{"formula": "tetragonal ZrTi3Cu2Au6", "sg": "No. 107", "xc": "GGA-PBEsol", "average DOS within approximately ±0.4 eV of the Fermi level [states/eV per atom]": 0.651, "electron spin polarization in an energy window around EF [%]": 18.35, "maximum atom-resolved spin moment [μ_B]": 0.336, "mixing enthalpy with respect to P4mm Zr2CuAu3 and P4mm Ti2CuAu3 [meV per atom]": 10.57}